Simulation summary

[harmonic transition-state theory on r²SCAN+rVV10//rev-vdW-DF2] the reaction CH3CH2I* → CH2CH2I* + H* on Mo(110) precovered with 5.3 I per nm², 1.12 nm² cell (remark: the same calculation in rev-vdW-DF2 missed its lab check on clean surfaces' barriers; the barrier may be too high, as the path starts above the reactants' lowest state; any barrier to entering the layer is left out; the saddle is mainly another motion than the bond's breaking; further bonds break past the saddle): log10 of the reaction probability per collision from the gas (300 °C, if the layer doesn't block it) = -1.5
[harmonic transition-state theory on RPBE//rev-vdW-DF2] surface reaction N2H4(ads) → 2 NH2(ads) on Ru(0001) with CH2CHCH2 preadsorbed at a coverage of 2.9 nm⁻², supercell area of 1.02 nm² (remark: any barrier to entering the layer is left out): log10 of the reaction probability per collision from the gas (300 °C, if the layer doesn't block it) = -8.5
[harmonic transition-state theory on r²SCAN+rVV10//rev-vdW-DF2] step Ir(acac)3* → Ir(CH3C(O)CC(CH3)O)(acac)2* + H* on the (211) face of iridium precovered by 5.5 CH3 adsorbates per nm², 1.82 nm² cell, acac: acetylacetonate (remark: the same calculation in rev-vdW-DF2 missed its lab check on clean surfaces' barriers; any barrier to entering the layer is left out; may be too fast, as any rise to the separated fragments isn't counted): log10 of the reaction probability per collision from the gas (300 °C, if the layer doesn't block it) = -1.6
[harmonic transition-state theory on optB88-vdW//rev-vdW-DF2] surface reaction N2H4(ads) → NH2NH(ads) + H(ads) on Cp-covered Rh(211) (1.7 Cp nm⁻²), supercell area of 1.78 nm² (remark: the same calculation in rev-vdW-DF2 missed its lab check on clean surfaces' barriers; the search may have missed a lower arrangement of the layer; any barrier to entering the layer is left out): log10 of the reaction probability per collision from the gas (300 °C, if the layer doesn't block it) = 0.0